DFT results

CaLaZnIn(110) (F-43m, cubic) (10.7 Å film) was studied in r2SCAN+SOC, where its E_vac − EF equals 3.33 eV.

Within r2SCAN meta-GGA, a (100) film of Nb2Au (about 8 Å thick) is found to have an E_vac − EF of 3.71 eV.